{"formula": "amorphous In-Zn oxide (In:Zn = 5:1)", "case": "Zn atom (bonded to 3 O; to 4 O without the defect; 1.59 Å from the defect) (the higher in coupling of 2 such) at an O vacancy (charge 0; the missing O was bonded to 1 In and 2 Zn; nearest metals Zn at 1.6 Å, Zn at 1.6 Å, In at 1.8 Å, In at 3.1 Å and In at 3.6 Å)", "xc": "LAK on r2SCAN geometries", "remark": "such values missed their lab check; a learned potential made the glass", "C_Q(⁶⁷Zn) [MHz]": 30.7}
{"formula": "amorphous In-Ga-Zn oxide (In:Ga:Zn = 2:1:3)", "case": "Zn atom (bonded to 4 O; 3.66 Å from the defect) at an O vacancy with one H 3.6 Å away (charge -1; as H on metal; the missing O was bonded to 1 In, 2 Ga and 1 Zn; the metals nearest to the vacant site are Ga at 1.3 Å, In at 1.7 Å, Zn at 2.7 Å, Ga at 3.1 Å and Zn at 3.3 Å)", "xc": "r²SCAN", "remark": "such values missed their lab check; a learned potential made the glass; metals trap two of the electrons, and in HSE06 such forms are almost never as stable as charge +1", "C_Q(⁶⁷Zn) [MHz]": 26.5, "electric field gradient asymmetry parameter": 0.23}
{"formula": "amorphous phase of In-Ga-Zn-O with 3:2:1 cation stoichiometry", "case": "Zn atom (bonded to 4 O; 2.64 Å from the defect) at interstitial H (charge -1; as a hydroxyl; nearest metals In at 2.6 Å, Zn at 2.6 Å, In at 2.7 Å, Ga at 2.8 Å and Ga at 3.0 Å)", "xc": "r²SCAN", "remark": "such values missed their lab check; a learned potential made the glass; it may ionize in a larger cell; metals trap two of the electrons, and in HSE06 such forms are almost never as stable as charge +1", "C_Q(⁶⁷Zn) [MHz]": 28.1, "electric field gradient asymmetry parameter": 0.58}
{"formula": "amorphous Ga-Zn mixed oxide with a molar Ga-to-Zn ratio of 1:1", "case": "Zn atom (bonded to 4 O; 3.92 Å from the defect) at interstitial H (charge -1; as H on metal; nearest metals Zn at 1.6 Å, Zn at 1.8 Å, Ga at 2.9 Å, Zn at 3.2 Å and Zn at 3.3 Å)", "xc": "LAK on r2SCAN geometries", "remark": "such values missed their lab check; a learned potential made the glass; usually not the lowest form at this charge", "C_Q(⁶⁷Zn) [MHz]": 16.5}
{"formula": "a-InGaZnO4 (low density, 5.53 g/cc)", "case": "Zn atom (bonded to 3 O; 3.89 Å from the defect) at an O vacancy holding one H (charge -1; as H on metal; the missing O was bonded to 1 Ga and 2 Zn; nearest metals Zn at 1.2 Å, Zn at 1.8 Å, Ga at 1.9 Å, Zn at 3.3 Å and Ga at 3.8 Å)", "xc": "HSE06 on r2SCAN geometries", "remark": "such values missed their lab check; a learned potential made the glass; it may ionize in a larger cell; metals trap two of the electrons, and in HSE06 such forms are almost never as stable as charge +1", "C_Q(⁶⁷Zn) [MHz]": 55.3}
{"formula": "amorphous In-Ga-Zn oxide (In:Ga:Zn = 3:1:1)", "case": "Zn atom (bonded to 4 O; 2.51 Å from the defect) at an O vacancy (charge 0; the missing O was bonded to 2 In and 2 Zn; nearest metals In at 1.6 Å, In at 1.8 Å, Zn at 2.3 Å, Zn at 2.5 Å and Zn at 3.2 Å)", "xc": "HSE06 on r2SCAN geometries", "remark": "such values missed their lab check; a learned potential made the glass; includes a lasting rearrangement of the glass", "C_Q(⁶⁷Zn) [MHz]": 26.7}
{"formula": "amorphous In-Zn mixed oxide with a molar In-to-Zn ratio of 1:2", "case": "Zn atom (bonded to 3 O and 1 H; to 4 O without the defect; 1.70 Å from the defect) at an O vacancy holding one H (charge -1; as H on metal; the missing O was bonded to 5 Zn; nearest metals Zn at 1.8 Å, Zn at 1.9 Å, Zn at 2.1 Å, Zn at 2.2 Å and Zn at 2.3 Å)", "xc": "HSE06 on r2SCAN geometries", "remark": "such values missed their lab check; a learned potential made the glass; it may ionize in a larger cell; metals trap two of the electrons, and in HSE06 such forms are almost never as stable as charge +1", "C_Q(⁶⁷Zn) [MHz]": 35.6}
{"formula": "amorphous In-Zn mixed oxide with a molar In-to-Zn ratio of 2:1", "case": "Zn atom (bonded to 4 O; to 5 O without the defect; 2.31 Å from the defect) at an O vacancy (charge +2; the missing O was bonded to 4 In and 1 Zn; nearest metals Zn at 2.3 Å, In at 2.4 Å, In at 2.4 Å, In at 2.5 Å and In at 2.8 Å)", "xc": "r²SCAN", "remark": "such values missed their lab check; a learned potential made the glass; includes a lasting rearrangement of the glass", "C_Q(⁶⁷Zn) [MHz]": -10.0, "electric field gradient asymmetry parameter": 0.61}
{"formula": "amorphous In-Zn mixed oxide with a molar In-to-Zn ratio of 1:5", "case": "Zn atom (bonded to 4 O; 2.22 Å from the defect) at an O vacancy (charge +2; the missing O was bonded to 2 In and 2 Zn; nearest metals In at 2.2 Å, Zn at 2.2 Å, In at 2.4 Å, Zn at 2.5 Å and Zn at 3.2 Å)", "xc": "HSE06 on r2SCAN geometries", "remark": "such values missed their lab check; a learned potential made the glass; the structure isn't a minimum in HSE06", "C_Q(⁶⁷Zn) [MHz]": 32.6}
{"formula": "amorphous Ga-Zn mixed oxide with a molar Ga-to-Zn ratio of 1:5", "case": "Zn atom (neighbours O at 1.88, 1.89 and 1.93 Å; nearest metal Zn at 2.64 Å; 2.19 Å from the defect) at an O vacancy (charge +2; the missing O was bonded to 1 Ga and 2 Zn; nearest metals Zn at 2.2 Å, Zn at 2.3 Å, Ga at 2.7 Å, Ga at 3.1 Å and Zn at 3.3 Å)", "xc": "HSE06 on r2SCAN geometries", "remark": "such values missed their lab check; a learned potential made the glass; includes a lasting rearrangement of the glass", "C_Q(⁶⁷Zn) [MHz]": 53.6, "electric field gradient asymmetry parameter": 0.05}
{"formula": "amorphous phase of In-Ga-Zn-O with 1:4:1 cation stoichiometry", "case": "Zn atom (bonded to 5 O at 1.99 to 2.17 Å), no defects, quench #7", "xc": "HSE06 on r2SCAN geometries", "remark": "such values missed their lab check; a learned potential made the glass; the sign means little, as η is near 1", "C_Q(⁶⁷Zn) [MHz]": -8.9}
{"formula": "amorphous In-Zn mixed oxide with a molar In-to-Zn ratio of 1:3", "case": "Zn atom (bonded to 4 O; 3.05 Å from the defect) at interstitial H (charge +1; as a hydroxyl; nearest metals Zn at 2.4 Å, Zn at 2.5 Å, Zn at 2.7 Å, In at 2.8 Å and Zn at 3.0 Å)", "xc": "HSE06 on r2SCAN geometries", "remark": "such values missed their lab check; a learned potential made the glass", "C_Q(⁶⁷Zn) [MHz]": -16.5}
{"formula": "amorphous Ga-Zn mixed oxide with a molar Ga-to-Zn ratio of 1:2", "case": "Zn atom (bonded to 4 O; 3.21 Å from the defect) at an O vacancy (charge 0; the missing O was bonded to 1 Ga and 3 Zn; nearest metals Zn at 1.7 Å, Zn at 1.8 Å, Zn at 1.9 Å, Ga at 3.0 Å and Zn at 3.2 Å)", "xc": "r²SCAN", "remark": "such values missed their lab check; a learned potential made the glass; includes a lasting rearrangement of the glass", "C_Q(⁶⁷Zn) [MHz]": -32.1, "electric field gradient asymmetry parameter": 0.65}
{"formula": "amorphous In-Ga-Zn oxide (In:Ga:Zn = 1:1:2)", "case": "Zn atom (with a share of the trapped electrons; neighbours O at 1.97, 2.05 and 2.12 Å; nearest metal In at 2.60 Å; 2.46 Å from the defect) at interstitial H (charge -1; as a hydroxyl; nearest metals Zn at 2.5 Å, Zn at 2.5 Å, Zn at 2.7 Å, Ga at 2.8 Å and In at 3.1 Å)", "xc": "r²SCAN", "remark": "such values missed their lab check; a learned potential made the glass; it may ionize in a larger cell; metals trap two of the electrons, and in HSE06 such forms are almost never as stable as charge +1; includes a lasting rearrangement of the glass", "C_Q(⁶⁷Zn) [MHz]": 30.5, "electric field gradient asymmetry parameter": 0.61}
{"formula": "amorphous phase of In-Ga-Zn-O with 1:3:2 cation stoichiometry", "case": "Zn atom (bonded to 4 O; 3.47 Å from the defect) at interstitial H (charge -1; as H on metal; nearest metals In at 1.9 Å, Ga at 1.9 Å, Zn at 2.0 Å, Ga at 3.1 Å and Ga at 3.3 Å)", "xc": "r²SCAN", "remark": "such values missed their lab check; a learned potential made the glass; usually not the lowest form at this charge", "C_Q(⁶⁷Zn) [MHz]": -17.6, "electric field gradient asymmetry parameter": 0.77}
{"formula": "amorphous phase of In-Ga-Zn-O with 1:1:4 cation stoichiometry", "case": "Zn atom (bonded to 4 O; 3.72 Å from the defect) at an O vacancy (charge 0; the missing O was bonded to 2 In and 2 Zn; nearest metals In at 1.5 Å, Zn at 1.8 Å, Zn at 2.2 Å, Ga at 3.0 Å and In at 3.1 Å)", "xc": "r²SCAN", "remark": "such values missed their lab check; a learned potential made the glass; the sign means little, as η is near 1", "C_Q(⁶⁷Zn) [MHz]": 17.6, "electric field gradient asymmetry parameter": 0.91}